Simulation summary

Task: estimate the rev-vdW-DF2 result for the decomposition of the BO adsorbate to B and O adatoms on molybdenum (321) (remark: this method missed its lab check).
Answer: activation barrier from the adsorbed reactant 0.87 eV